1. Al4PtNi3 [Pmmm], cell parameters taken from Ru3PtAl4: PET-OMat-S (machine-learned potential) lowest Γ-point phonon frequency excluding acoustic modes (imaginary reported as negative) 42.66 1/cm
2. tetragonal WO3 [P4/ncc]: HSE06 lowest Γ-point phonon frequency excluding acoustic modes (imaginary reported as negative) -160.9 1/cm
3. Mg3Hg4Se2Te5 [R3m]: r2SCAN lowest Γ-point phonon frequency excluding acoustic modes (imaginary reported as negative) 13.73 1/cm
4. TiScP2 [R-3m], under 10 GPa: r2SCAN lowest Γ-point phonon frequency excluding acoustic modes (imaginary reported as negative) 228.6 1/cm
5. Fr6H2BrCl3 [Cm]: r2SCAN lowest Γ-point phonon frequency excluding acoustic modes (imaginary reported as negative) 20.41 1/cm, ε_∞ (isotropic average) 2.621, n_avg (long-wavelength limit, mean over directions) 1.619
6. SrHfO3 [R-3], +2% biaxial strain in the (0001) plane: PBEsol lowest Γ-point phonon frequency excluding acoustic modes (imaginary reported as negative) 112.0 1/cm, ε_∞ (isotropic average) 3.957, n_avg (long-wavelength limit, mean over directions) 1.989, optical anisotropy Δn (n_e − n_o) -0.120
7. YCsS2 [R-3m]: r2SCAN lowest Γ-point phonon frequency excluding acoustic modes (imaginary reported as negative) 62.45 1/cm
8. Ga3InNAs3 [Pm]: SevenNet-0 (machine-learned potential) lowest Γ-point phonon frequency excluding acoustic modes (imaginary reported as negative) 35.92 1/cm
9. ferroelectric orthorhombic HfO2, under 10 GPa: PBEsol lowest Γ-point phonon frequency excluding acoustic modes (imaginary reported as negative) 135.4 1/cm, directionally averaged lattice thermal conductivity κ_L at 300 K 17.15 W m-1 K-1, average lattice thermal conductivity of the isotopically pure crystal at 300 K 17.23 W m-1 K-1; vs measured: HfO2 (monoclinic, P21/c) at ambient pressure: thermal conductivity = 1.14 W/(m K)
10. LiAuTiMg [F-43m]: rVV10 lowest Γ-point phonon frequency excluding acoustic modes (imaginary reported as negative) 154.0 1/cm
11. Co2LiP2 [I4/mmm], cell parameters taken from MgCo2P2: PBEsol lowest Γ-point phonon frequency excluding acoustic modes (imaginary reported as negative) 219.6 1/cm
12. NbZr2HfN4 [Pmmm]: SevenNet-l3i5 (machine-learned potential) lowest Γ-point phonon frequency excluding acoustic modes (imaginary reported as negative) 91.56 1/cm
13. CdI2-type VTe2: r2SCAN+D3(BJ) (remark: doubtful) lowest Γ-point phonon frequency excluding acoustic modes (imaginary reported as negative) 77.66 1/cm
14. KSrBiBr6 [P312]: CAM-B3LYP lowest Γ-point phonon frequency excluding acoustic modes (imaginary reported as negative) 25.12 1/cm
15. AlLaBr6 [Fm-3m]: PBEsol+SOC lowest Γ-point phonon frequency excluding acoustic modes (imaginary reported as negative) -31.10 1/cm
16. K3HCl2 [P-3m1], on the lattice of Rb3HCl2: r2SCAN lowest Γ-point phonon frequency excluding acoustic modes (imaginary reported as negative) 48.26 1/cm, ε_∞ (isotropic average) 2.233, n_avg (long-wavelength limit, mean over directions) 1.494, optical anisotropy Δn (n_e − n_o) -0.005
17. SnIn2BeAs2P2 [C2], under 3 GPa: r2SCAN lowest Γ-point phonon frequency excluding acoustic modes (imaginary reported as negative) 71.27 1/cm
18. BiCdSrF [P4/nmm], -1% [110] uniaxial strain: HSE06 lowest Γ-point phonon frequency excluding acoustic modes (imaginary reported as negative) 47.70 1/cm
19. F [P63/m]: HSE06+D3 lowest Γ-point phonon frequency excluding acoustic modes (imaginary reported as negative) -41.52 1/cm
20. SnGeC [P3m1]: PBEsol lowest Γ-point phonon frequency excluding acoustic modes (imaginary reported as negative) -399.8 1/cm
21. Ga2In2BAs5 [I-4m2], +4.5% strain along the [110] axis, no transverse cell relaxation: GAM lowest Γ-point phonon frequency excluding acoustic modes (imaginary reported as negative) 39.56 1/cm
22. ordered In0.75Ga0.25Bi [P-4m2]: HSE06 lowest Γ-point phonon frequency excluding acoustic modes (imaginary reported as negative) 25.52 1/cm
23. CsAlSeS [Ama2], +1% uniaxial strain along [001], other dimensions held: PBEsol lowest Γ-point phonon frequency excluding acoustic modes (imaginary reported as negative) 27.81 1/cm, ε_∞ (isotropic average) 3.512, n_avg (long-wavelength limit, mean over directions) 1.874
24. Cu2BeBrCl3 [Cm], biaxially strained by -1.6% in the (010) plane: HSE06 lowest Γ-point phonon frequency excluding acoustic modes (imaginary reported as negative) 51.51 1/cm